Computed values

Formula; Space group; Functional; Result
ZrNi4Zn8; #139; r2SCAN meta-GGA; "nearest neighbours (Ni–Zn) 2.44 Å; nearest neighbours (Zr–Zn) 2.84 Å"
Hf4AlSnN2; #187; r2SCAN meta-GGA; "wavelength (dip in reflectance) 570 nm; reflectance (dip in reflectance) 48 %"